Computed values

Task: estimate the r²SCAN+rVV10 result for barium cadmium telluride (BaCdTe2) (I4/mcm).
Answer: formation enthalpy -1.29 eV atom⁻¹

Task: estimate the r2SCAN result for potassium beryllium arsenide (K4BeAs2) (R-3m).
Answer: formation enthalpy -0.56 eV atom⁻¹

Task: estimate the r²SCAN+rVV10 result for NaZnP (P63/mmc).
Answer: formation enthalpy -0.54 eV atom⁻¹

Q: What does r2SCAN give for Sr2HfTiN4 (P4mm)?
A: The formation enthalpy is -1.61 eV atom⁻¹.

Q: What does r2SCAN give for the Y-Pd-Be compound YPd3Be2 (P6/mmm)?
A: The formation enthalpy is -0.71 eV atom⁻¹.

Task: estimate the r2SCAN result for BaTiSe3 (P63/mmc).
Answer: formation enthalpy -1.75 eV atom⁻¹

Q: What does r2SCAN give for LiSbF6 (lithium hexafluoroantimonate) (R-3)?
A: The formation enthalpy is -2.74 eV atom⁻¹.

Q: What does r2SCAN give for lanthanum ruthenium phosphide (LaRu2P2) (I4/mmm)?
A: The formation enthalpy is -1.15 eV atom⁻¹.